DFT results

Calculations on HgBe4S5 (space group I-4m2, tetragonal) (-3% uniaxial strain along [110], other dimensions held) with PBE0 yield a calculated smallest direct gap of 3.837 eV.